Simulation summary

Task: estimate the HSE06+D3(BJ) result for NbHf2Te6 (space group C2/m, No. 12).
Answer: DOS within ~0.4 eV of E_F 0.379 states/eV per atom